DFT results

crystal & system & method & remark & Hf-177 isotropic HFCC [MHz] & axial part (A∥ − A$_{iso}$)/2 of the ¹⁷⁷Hf hyperfine tensor [MHz] \\
\hline
monoclinic hafnium dioxide & Mo interstitial, charge +2, spin 1, about Ci symmetry, nucleus: Hf with 7 O at 2.03 to 2.23 Å, 3.83 Å from the atom with the most spin, mean of 2 alike & hybrid DFT (HSE06) & hardly checked against measurements for such a metal; the ground state is unsure; the isotropic part lacks core polarization & 6.00 & 0.38 \\